Computed values

crystal, system, theory, remark, result
α-cristobalite SiO2(101) with 4.9 single silanols per nm², "etch step (*O)2SiF2 + CF4(g) → (*O)SiF3 + *OCF3 (CF4 breaking the Si-O back bond; once the site has reacted with 1 HF), 1.63 nm² cell", r2SCAN+rVV10, -, "highest occupied orbital energy of the initial slab on the absolute vacuum scale -8.20 eV; lowest unoccupied orbital energy of the initial slab on the absolute vacuum scale -1.59 eV; Δμ⊥ per cell (initial surface → TS, outward positive) 0.43 e Å"
H/Si(110) at a coverage of one H on every top-layer Si atom, "etch step (*Si)(*SiH)2SiH + H2O(g) + H2O(g) → (*Si)(*SiH)SiH(OH) + *SiH2 + H2O(g) (H2O breaking the Si-Si chain bond, with a second H2O as the proton's relay), simulation box with 1.25 nm² in-plane area", r2SCAN+rVV10, "its k-points omit Γ, so the gap may be too wide", "highest occupied orbital energy of the initial slab on the absolute vacuum scale -5.31 eV; lowest unoccupied orbital energy of the initial slab on the absolute vacuum scale -3.23 eV; vacuum-aligned highest occupied level of the product slab, free of gaseous products -5.42 eV"
"hydroxylated α-Al2O3(0001), with 5.1 terminal OH and 5.1 bridging OH per nm²", "reaction O-H* + HfCl4 → O-HfCl3* + HCl (first ligand exchange), simulation box cross-sectional area: 1.37 nm2", r2SCAN+rVV10, -, "E_HOMO (slab, vs. vacuum, after reaction, any gas product removed) -7.41 eV; lowest unoccupied orbital energy of the slab on the vacuum scale after the step, once any gaseous product has left -2.64 eV; Δμ⊥ per cell after the step vs. the surface before it (positive outward, any gas product removed) -0.20 e Å"
amorphous Si₃N₄ with NH₂ and NH surface densities of 4.3 and 4.3 nm⁻², "etch step (*N)2SiF2 + HF(g) → (*N)SiF3 + *NH (HF breaking the Si-N back bond; once the site has reacted with 1 HF; the site also has a dative bond to *NH), at the Si that starts bonded to F at 1.64, F at 1.68, N at 1.86, N at 1.96 and N at 1.97 Å, whose 1.86 Å bond breaks, 1.16 nm² cell", r2SCAN+rVV10, "one patch of a glass that a learned potential made; one site of one small amorphous model; the surface is metastable, as it has a lower form", highest occupied orbital energy of the initial slab on the absolute vacuum scale -5.22 eV; lowest unoccupied orbital energy of the initial slab on the absolute vacuum scale -1.50 eV
amorphous WO₃ with 4.1 OH/nm² (model of the native oxide on W), "inhibitor layer of butylphosphonic acid (bound by BuPO3H2 + OH* → PC4H10O3* + H2O), 1.46 nm² periodic slab, molecular surface concentration 0.7 nm⁻²", r2SCAN+rVV10, one patch of a glass that a learned potential made, energy of the highest occupied electronic state of the slab with respect to the vacuum level -7.84 eV; slab CBM position on the absolute (vacuum) energy scale -5.03 eV
"amorphous MoO₃ surface bearing 4.1 OH groups per square nanometer, a model of the native oxide on Mo metal", "full inhibitor layer of acetic acid (bound by AcOH + OH* → C2H3O2* + H2O), 1.46 nm² periodic slab, molecular surface concentration 4.1 nm⁻²", r2SCAN+rVV10, one patch of a glass that a learned potential made; the full layer is unfavourable at 200 °C and 100 Pa, energy of the highest occupied electronic state of the slab with respect to the vacuum level -6.74 eV; slab CBM position on the absolute (vacuum) energy scale -4.22 eV
slab of GaP(001)-2×2 with an adlayer of H atoms, "reaction GaCH3(g) → GaCH3* (adsorption of a growth species), one H on each dimer, 1.18 nm² cell", r2SCAN+rVV10, "its k-points omit Γ, so the gap may be too wide", "highest occupied level of the slab (before adsorption, relative to vacuum) -5.05 eV; lowest unoccupied level of the slab (before adsorption, relative to vacuum) -3.16 eV; highest occupied level of the slab (with the molecule adsorbed, relative to vacuum) -4.85 eV; lowest unoccupied level of the slab (with the molecule adsorbed, relative to vacuum) -3.20 eV"
"Ge(110), with one H on each top Ge atom", "etch step (*Ge)(*GeH)2GeH + H2O(g) + H2O(g) → (*Ge)(*GeH)2Ge(OH) + H2(g) + H2O(g) (H2O replacing H, with a second H2O as the proton's relay), 1.36 nm² cell", r2SCAN+rVV10, "its k-points omit Γ, so the gap may be too wide", "highest occupied orbital energy of the initial slab on the absolute vacuum scale -4.97 eV; lowest unoccupied orbital energy of the initial slab on the absolute vacuum scale -2.84 eV; vacuum-aligned highest occupied level of the product slab, free of gaseous products -5.12 eV"
"HCl-exposed hydroxylated wurtzite ZnO(0001) surface (initially 5.6 bridging OH per nm², 3.7 HCl per nm² adsorbed)", "periodic surface cell, 1.08 nm² in area", HSE06//r2SCAN+rVV10, "a rebuilt layer, which a real surface needn't reach; the polar slab has an unscreened field", "valence band edge of the slab, referenced to the vacuum level -7.53 eV; vacuum-aligned CBM energy of the slab -4.50 eV"
clean Sc₂O₃(111) slab with the bixbyite structure, "periodic surface cell, 1.67 nm² in area", HSE06-D3(BJ)//r2SCAN+rVV10, -, "valence band edge of the slab, referenced to the vacuum level -7.08 eV; vacuum-aligned CBM energy of the slab -1.97 eV"
"MoS₂ nanosheet one layer thick, carrying 5.7 H adatoms per square nanometre", "periodic surface cell, 1.40 nm² in area", r2SCAN+rVV10, "this coverage is unstable against its neighbours, or a lower structure was missed", "valence band edge of the slab, referenced to the vacuum level -4.26 eV; vacuum-aligned CBM energy of the slab -4.07 eV"
(2×1) Si₀.₅Ge₀.₅(100) with one hydrogen atom chemisorbed on each atom of the surface dimers, "etch step (*Si)SiH3 + H(g) → *Si• + SiH4(g) (H• breaking the last Si-Si back bond; once the site has reacted with 2 H2), at a site with one Si that starts bonded to H at 1.48, H at 1.49, H at 1.49 and Si at 2.35 Å, whose 2.35 Å bond breaks, 1.22 nm² cell", r2SCAN+rVV10, "its k-points omit Γ, so the gap may be too wide; may include the relief of strain in an etched pit; one random arrangement of the alloy", "vacuum-aligned highest occupied level of the product slab, free of gaseous products -4.73 eV; bottom of the slab's unoccupied states relative to vacuum at the end of the step, with any evolved gas removed -3.87 eV"